Calculated properties

According to rMS-RPBEl, Al₄Ni₇Y (space group Pm, no. 6) has a density of states within about 0.4 eV of the Fermi energy of 0.477 states/eV per atom.